Within PBEsol, a (110)-oriented film of La-Ni-Zn compound LaNi3Zn2 (about 12 Å thick, orientation given in the ordered crystal's axes, with platinum in place of the outermost nickel) is found to have a vacuum work function of 4.02 eV. Within optB88-vdW, lutetium scandium iridium oxide (Lu4Sc2IrO12) in #1 is found to have a maximum atom-resolved spin moment of 1.535 μ_B. Within HSE06+D3(BJ), ordered Hf0.5Zr0.5Se2 in #10 is found to have a volume per atom of 24.3 Å^3/atom. A (110)-oriented surface of Ru-Pt-Zn-Al compound RuPtZnAl in #216 (film thickness 17.0 Å) was studied in r2SCAN+SOC, where its calculated energy gap equals 0.00 eV. lanthanum aluminum indium oxide (La4AlInO) in #107 was studied in HSE06, where its bulk modulus B equals 54 GPa. A neutral H interstitial in cubic BaF2 in Fm-3m (24-atom cell) was studied in r2SCAN, where its total spin magnetic moment of the cell equals 1 μ_B and its maximum atom-resolved spin moment equals 0.835 μ_B. Within optB88-vdW, a molybdenum-for-chromium substitution in francium chromium nitride (FrCrN2) in #227 (substitution level 1/8) is found to have a density of states N(E) averaged over approximately E_F ± 0.4 eV of 0.433 states/eV per atom. A (100)-oriented surface of Se5 Te1 in #5 (film thickness 5.3 Å) was studied in HSE06@PBE, where its electron affinity equals 5.25 eV. A (010)-oriented surface of As1 Mg1 P1 Sn1 in #9 (film thickness 8.5 Å) was studied in HSE06, where its IP equals 5.80 eV. A (100)-oriented surface of yttrium scandium telluride (YScTe) in #129 (film thickness 6.3 Å) was studied in r2SCAN, where its surface formation energy equals 0.92 J m-2. A (0001)-oriented surface of Au-Ga-Sn compound Au2Ga2Sn in #194 (film thickness 12.8 Å) was studied in HSE06, where its calculated energy gap equals 0.00 eV. An iridium-for-ruthenium substitution in filled skutterudite LaRu4As12 (substitution level 1/8) was studied in rev-vdW-DF2, where its density of states N(E) averaged over approximately E_F ± 0.4 eV equals 0.375 states/eV per atom. Within HSE06, a silicon-for-indium substitution (8-fold site) in In-Sn-Bi compound In10Sn4Bi in #87 (substitution level 1/20) is found to have a density of states N(E) averaged over approximately E_F ± 0.4 eV of 0.403 states/eV per atom. Within r2SCAN0, Si substituting for Al in AlB2N3 in P63mc (25% Si) is found to have a calculated energy gap between occupied and unoccupied states of 2.143 eV, a total spin magnetic moment of the cell of 1 μ_B and a maximum atom-resolved spin moment of 0.151 μ_B. S2 Se2 U1 Zr1 in #31 was studied in MACE-MPA-0 (machine-learned potential), where its bulk modulus B equals 98 GPa. A neutral indium-on-copper antisite (site 3 of 3) in Zr-Cu-In compound ZrCu9In2 in #166 (36-atom cell, μ_i = μ_i(pure element)) was studied in WC (remark: doubtful: it includes the strain energy of another functional's geometry), where its E_form equals 0.61 eV.